Calculated properties

| crystal | space group | case | functional | theoretical band gap [eV] | measured |
|---|---|---|---|---|---|
| K₂Ba₂TeS₄ | C2/m, monoclinic | - | DFT-r2SCAN | 2.03 | - |
| chromium iron arsenide CrFeAs₄ | P2/m, monoclinic | - | DFT-HSE06 | 0.00 | - |
| LiAlMo2O8 | P-3m1 | - | DD-r2SCANH with spin-orbit coupling | 6.72 | - |
| ruthenium platinum antimonide RuPtSb₄ | Pc, monoclinic | non-spin-polarized | DFT-r2SCAN | 0.27 | - |
| IrI₂F₂ | Cmmm, orthorhombic | - | optB86b-vdW | 0.00 | - |
| LaSBr | P21/c | - | r2SCAN+D4 | 3.08 | - |
| rubidium sodium bismuth chloride Rb₂NaBiCl₆ | Fm-3m, cubic | - | r2SCAN+rVV10 | 4.20 | - |
| barium tin sulfide BaSn₂S₅ | Pccn, orthorhombic | - | DFT-HSE06 | 2.50 | BaSn2S5 (orthorhombic): band gap = 2.35 eV (single crystal, approximate value) |
| NaSn4(PO4)3 | R3c | - | DFT-HSE06 | 4.76 | - |
| silver aluminum iodide AgAlI₄ | I-4, tetragonal | - | DFT-HSE06 | 4.11 | - |
| zircon-type TaBO₄ | - | - | DD-r2SCANH with spin-orbit coupling | 5.96 | - |
| Nb₃B₃C | Cmcm, orthorhombic | - | DFT-r2SCAN | 0.00 | - |
| antifluorite K2Se | Fm-3m | - | DFT-HSE06 | 3.06 | - |
| HfZrSeS₅ | Pm, monoclinic | - | DFT-HSE06 | 1.57 | - |
| NpB₂C | R-3m, rhombohedral | - | DFT-r2SCAN | 0.00 | - |
| potassium tin phosphide KSnP | P6₃mc, hexagonal | - | DFT-HSE06 | 1.46 | - |